Simulation summary

Task: estimate the HSE06 hybrid DFT result for orthorhombic Rb2TiO3 (Cmce).
Answer: calculated band gap 5.7 eV

Task: estimate the r²SCANh result for monoclinic Mg3Zn12SnSe16 (Cm) (NM calculation).
Answer: calculated band gap 1.3 eV

Task: estimate the HSEsol result for orthorhombic Sn11RuO24 (Pmmm).
Answer: calculated band gap 2.5 eV

Q: What does r2SCAN meta-GGA give for monoclinic Zr2Cu (C2/m)?
A: The calculated band gap is 0.0 eV.
As measured, Zr2Cu (I4/mmm) has a band gap of 0 eV (a metal, no gap).

Q: What does HSE06 hybrid DFT give for orthorhombic Ho2InSe (Cmcm) (remark: 4f levels left out)?
A: The calculated band gap is 0.0 eV.

Q: What does HSE06 hybrid DFT give for trigonal Hg3SiS2F6 (P-3m1)?
A: The calculated band gap is 4.4 eV.

Q: What does r²SCAN+rVV10 give for tetragonal Zr2GaSb3 (P-4m2)?
A: The calculated band gap is 0.0 eV.

Task: estimate the HSE06 hybrid DFT result for MgCd3S4 (P-43m).
Answer: calculated band gap 2.7 eV